We ran MEAM (force field) on Co7Fe (#225) and found that its volume is 11.2 Å³/atom.
When LaK2SbTe3S (#6) is calculated with AM05, the calculated band gap is 1.45 eV.
We ran LDA on Co2LiSbSe4 (#121) (remark: doubtful: it includes the strain energy of another functional's geometry) and found that its formation energy is -0.24 eV/atom.
We ran r2SCAN on Al7Ta6 (#166) (ε_[11-20] = -3%, uniaxial) and found that its volume is 15.8 Å³/atom.
We ran PBEsol on SrKAs (#129) and found that its hole mass (harmonic mean over directions) is 0.834 m_e, its shear modulus (Hill average) is 5.19 GPa, its Young's modulus (Hill average) is 14.27 GPa, its elastic constant C11 is 36.56 GPa and its elastic constant C12 is 1.75 GPa.
When Hg2SnSiAs4 (I-42m) is calculated with r2SCAN, the formation energy is 0.00 eV/atom.
We ran rev-vdW-DF2 on W2TaS2Se4 (#156) and found that its volume is 20.7 Å³/atom.
When W3NbS7Se (#156) ((0001) biaxial strain, ε = +1.5%) is calculated with rev-vdW-DF2, the density of states within about 0.4 eV of the Fermi level is 0.214 states/eV per atom, the energy relative to the unstrained cell is 6.275 meV/atom and the mean in-plane stress, positive in tension is 3.784 GPa.
When 2H-TaS2 (P63/mmc) is calculated with RPA@r2SCAN, the energy relative to the R-3m structure is -36.24 meV/atom.
We ran PBEsol+DMFT on PtV (#129) and found that its largest lasting moment of a d shell in the paramagnet is 0.259 μB, its largest instantaneous moment of a d shell is 1.891 μB and its mass enhancement of the quasiparticles is 1.274.
We ran PBEsol on GdCN2F (#63) and found that its formation energy is -1.71 eV/atom.
When AgMn2 (#139) is calculated with PBEsol (remark: not the ground state), the volume is 14.3 Å³/atom.
We ran r2SCAN on Ti4HfN5 (#71) (ε_[010] = +0.5%, uniaxial) and found that its calculated band gap is 0.00 eV.
We ran PET-MAD-S 1.6 (machine-learned potential) on AgInPb5 (P4/mmm) and found that its bulk modulus is 42 GPa.
We ran r2SCAN0 on Cu2ZnSiS4 (Pmn21) (+4.5% uniaxial strain along [010]) and found that its calculated smallest direct gap is 3.717 eV. Measurements on unstrained Cu2ZnSiS4 (wurtz-stannite, Pmn21) find a smallest direct gap of 3.39 eV (single crystal, E perpendicular to c, extrapolated to 0 K, piezoreflectance).
When Ta3Pb4NaO12 (#229) (lattice fixed to that of NaBa4Ta3O12) is calculated with r2SCAN+rVV10, the hole mass (harmonic mean over directions) is 0.611 m_e.